{"formula": "SiO2 on the polar faces of 4H-SiC", "case": "C atom (bonded to 4 Si at 1.77 to 1.87 Å; 2.8 Å from the defect's centre; 1.6 Å into the 4H-SiC from the interface at the Si face (0001) of 4H-SiC) at interstitial H (charge +1; 1.1 Å into the amorphous SiO2 from the interface at the Si face (0001) of 4H-SiC) in a stack", "xc": "HSE06", "remark": "one small model of the interface", "intrinsic-atomic-orbital (IAO) charge of C (ground state) [e]": -1.09}